| crystal | symmetry | case | theory | remark | result |
|---|---|---|---|---|---|
| tetragonal AgLaSi | I4$_1$md | -2.4% biaxial strain in the (001) plane | PET-MAD-S 1.6 (machine-learned potential) | - | strain energy 11.78 meV per atom; average in-plane stress (σ$_{xx}$ + σ$_{yy}$)/2 (tensile > 0) -3.507 GPa |
| tetragonal C$_3$GeSi$_4$ | I$\bar{4}$2m | +0.8% uniaxial strain along [001] | DFT-PBEsol | - | strain energy 0.529 meV per atom; uniaxial stress (tension positive) 1.761 GPa |
| NaH2N | P-421m | -0.5% biaxial strain in the (001) plane | PET-OMat-S+D3(BJ) (machine-learned potential) | - | strain energy 0.100 meV per atom; average in-plane stress (σ$_{xx}$ + σ$_{yy}$)/2 (tensile > 0) -0.343 GPa |
| trigonal O$_6$Ru$_2$Sr | P$\bar{3}$1m | -0.8% biaxial strain in the (10-10) plane | r²SCAN+rVV10 | - | strain energy 0.634 meV per atom; average in-plane stress (σ$_{xx}$ + σ$_{yy}$)/2 (tensile > 0) -0.984 GPa |
| zinc-blende BP | - | -0.8% uniaxial strain along [001] | DFT-PBEsol | - | strain energy 0.731 meV per atom; uniaxial stress (tension positive) -2.524 GPa |
| tetragonal CoGaNi$_2$ | P4/mmm | -3% uniaxial strain along [001], other dimensions held | DFT-HSE06 | doubtful | strain energy -5.256 meV per atom; uniaxial stress (tension positive) -7.093 GPa |
| Ga7P3As2Sb2 | R3m | +3.6% shear strain between [11-20] and [0001] | DFT-PBEsol | - | strain energy 3.364 meV per atom; shear stress 1.293 GPa |
| orthorhombic PtTa | Pmma | +2% uniaxial strain along [001], other dimensions held | MACE-MPA-0 (machine-learned potential) | - | strain energy 7.773 meV per atom; uniaxial stress (tension positive) 7.281 GPa |